{"compound": "F2 Te1 V1", "space_group": "P2/c, No. 13", "method": "DFT-r2SCAN", "mean spins with what they induce (V) [μB]": 2.89}